Computed values

gaseous La(OH)(OEt)2⁺, doublet, cation of: diethoxo(hydroxo)lanthanum by ωB97X-D3(BJ) => center-to-ligand d_min(La–O) 2.102 Å, maximum La–O distance (central atom to ligand) 2.544 Å, smallest O–La–O bond angle 98 degrees, largest O–La–O bond angle 112 degrees